With GGA-PBEsol, we obtain for In6As5N (P31m) (+1% biaxial strain in the (10-10) plane) a total energy per atom referenced to zero strain of 1.702 meV atom⁻¹ and an average in-plane stress (tensile positive) of 1.106 GPa.

Calculations on L12 AgCu3 (Pm-3m) with HSE yield a calculated electronic band gap of 0.0 eV.

Calculations on CaCu2SiS4 (I-42m) with BLYP (remark: doubtful: it relaxed to a cell whose proportions differ from the given one's by over 8%) yield a volume of 21 Å³/atom.

With PET-MAD-S 1.6 (machine-learned potential), we obtain for Ba2N2F (C2/c) a lowest optical-branch frequency at the BZ center (negative for an imaginary mode) of 65.49 cm^-1.

Calculations on TiB (titanium monoboride) (Pnma) with PET-OMat-S (machine-learned potential) yield a lowest optical-branch frequency at the BZ center (negative for an imaginary mode) of 249.9 cm^-1.

Calculations on orthorhombic CuGeO3 (Pmma) (-1% uniaxial strain along [010]) with PBEsol+SOC (remark: not the ground state) yield a net magnetic moment μ of 0.2 Bohr magnetons per atom.

With r²SCAN, we obtain for SrMgPtGe2 (I-4m2) (biaxially strained by +0.75% in the (001) plane) a lowest optical-branch frequency at the BZ center (negative for an imaginary mode) of 68.36 cm^-1.

Calculations on HfSnO4 (C2/c) (biaxially strained by -0.75% in the (100) plane) with HSE06+BSE yield a n_BSE(589 nm) of 2.193.